monoclinic ZnCoCa2O6 [C2/m, monoclinic]
functional: DFT-HSE06
max. atomic spin moment ms: 2.326 μB

Ti2GaC MAX phase [P63/mmc], +2.4% uniaxial strain along [0001], other dimensions held
functional: MS2
density of states N(E) averaged over approximately EF ± 0.2 eV: 0.328 states/eV per atom